Simulation summary

According to LAK on r2SCAN geometries, an O atom (bonded to 2 In and 1 Ga; 3.11 Å from the defect) at an O vacancy (charge +2; the missing O was bonded to 2 In and 2 Ga; nearest metals Ga at 2.1 Å, In at 2.3 Å, Ga at 2.4 Å, In at 2.7 Å and Ga at 3.3 Å) in non-crystalline In–Ga–Zn oxide with [In]:[Ga]:[Zn] = 2:3:1 (remark: such values missed their lab check; a learned potential made the glass) has a ¹⁷O quadrupole coupling C_Q (eQV_zz/h) of -4.32 MHz. At the DD-r2SCAN level, Cr on La's site in hexagonal La2O3 (space group P-3m1) (net spin 1 μB at charge +2 and 2 μB at charge +1) shows a mass-weighted displacement ΔQ between charge states +2 and +1 of 2.71 amu^½ Å and a ΔR$_{max}$ between charge states +2 and +1 of 0.17 angstrom. At the RPBE on rescaled r2SCAN geometries level, one additional O atom incorporated in an amorphous W$_2$N matrix (in one cell, at the highest saddle of the easiest endless path, with nearby atoms W 1.92, W 1.94, W 2.19, W 2.23 Å away, without zero-point energy) (remark: not checked against measurements; a site's energy may be too low, if the glass itself settled; a cell of the glass isn't fully settled; the settled glass's own saddles weren't calculated, which makes the barrier unsure; a most stable site has a host atom moved to another place, and a lower one may have been missed; for H in metallic glasses such barriers are mostly above the measured ones; a learned potential made the glass) shows an activation barrier for diffusion of 3.41 eV. According to PBEsol on HSE06 geometries, a defect pair of Ge substituting for Si and Mg substituting for Si in low quartz (silicon dioxide) (charge -1, spin 1/2, about C1 symmetry, nucleus: Mg with 4 O at 1.83 to 1.97 Å, part of the defect, 1.97 Å from the atom with the most spin) (remark: HSE06, which gave the structure, may spread the hole too far) has a ²⁵Mg quadrupolar coupling constant C$_Q$ of 15.7 MHz and a spin density integrated over the atom's Voronoi cell of -0.006 electrons. According to HISS, Mg substituting for Zr in baddeleyite (zirconium dioxide) (net spin 1 μB at charge +1 and 0 μB at charge 0) (remark: the same atoms are lower as another defect; the carrier changes its orbital on the way; the host also self-traps holes; such barriers missed their lab check, and real ones can be far lower) has a hole capture barrier from Marcus theory (initial charge state 0) of 0.01 eV. At the binary-encounter-Bethe (BEB) theory on G0W0 levels//ωB97X-D3(BJ) level, gaseous GaCl2(Me-amd) (name: dichloro(N,N'-dimethylacetamidinato)gallium) (remark: not checked against measurements) shows an electron energy at which the ionization cross section peaks of 75 eV. According to DD-PBE0 on HSE06 geometries, Fe on Ga's site next to In on Ga's site in beta-Ga2O3 (space group C2/m) (charge 0, spin 5/2, on the Ga site with 6 O at a mean 2.00 Å and the Ga site with 6 O at a mean 2.00 Å, about C1 symmetry, nucleus: Ga with 4 O at 1.82 to 1.85 Å, 3.35 Å from the atom with the most spin) (remark: the isotropic part lacks core polarization) has an A$_{iso}$(⁶⁹Ga) of 7.01 MHz and a b(⁶⁹Ga) (axial hf term, A∥ = a + 2b) of 0.89 MHz. According to hybrid DFT (HSE06), a defect pair of P substituting for C and Ti substituting for Si in 4H-silicon carbide (4H polytype, charge 0, spin 1/2, on the quasi-cubic site of C and the quasi-cubic site of Si, about Cs symmetry, nucleus: C with 4 Si at 1.87 to 1.89 Å, 4.04 Å from the atom with the most spin, mean of 2 alike) (remark: not fully relaxed) has an isotropic ¹³C hyperfine coupling constant of 14.8 MHz, a dipolar ¹³C hyperfine coupling constant T (A∥ = a$_{iso}$ + 2T) of 0.97 MHz, a spin density integrated over the atom's Voronoi cell of 0.010 electrons, a PAW-sphere s spin population of the atom of 0.002 electrons and a p-projected spin magnetization within the atom's PAW sphere of 0.004 electrons.